First-principles data

Q: What does HSE give for NaAgSe (space group Cmme, orthorhombic)?
A: The theoretical bandgap is 2.85 eV.

Q: What does r2SCAN+rVV10 give for H4PbNCl3 (space group R3, rhombohedral)?
A: The theoretical bandgap is 3.02 eV.

Q: What does WC give for Ta2CrMn (space group Fm-3m, cubic)?
A: The theoretical bandgap is 0.00 eV.

Q: What does HSE give for Sr2TaO4 (space group I4/mmm, tetragonal)?
A: The theoretical bandgap is 0.00 eV.

Task: estimate the HSE result for Zn2HgS2Te (space group Imm2, orthorhombic).
Answer: theoretical bandgap 1.04 eV

Q: What does GLLB-SC give for In3VO7 (space group R3m, rhombohedral)?
A: The theoretical bandgap is 5.21 eV.

Q: What does GGA-PBEsol give for Mn5B2 (space group C2/c, monoclinic) ([010] axis strained uniaxially by +2%)?
A: The theoretical bandgap is 0.00 eV.

Task: estimate the HSE result for Ag2PdHg2Cl8 (space group C2/m, monoclinic).
Answer: theoretical bandgap 2.23 eV

Q: What does LDA (VWN) give for Cr5Rh (space group P4/mmm, tetragonal) (remark: doubtful)?
A: The theoretical bandgap is 0.00 eV.

Q: What does optB86b-vdW give for V7Ir (space group I4/mmm, tetragonal)?
A: The theoretical bandgap is 0.00 eV.

Task: estimate the HSE result for Mg3Pb4S3Se4 (space group R3m, rhombohedral) (applied [11-20]–[0001] shear of +1.12%).
Answer: theoretical bandgap 0.73 eV

Task: estimate the HSE result for ordered Ge0.75Sn0.25C (space group Pm, monoclinic).
Answer: theoretical bandgap 0.00 eV